Computed values

Compound & Case & Theory & Remark & α_iso (static, electronic) [Å3] \\
\hline
gaseous AsOCl & name: chlorooxoarsenic & ωB97M-V without VV10//ωB97X-D3(BJ) & not checked against measurements & 6.86 \\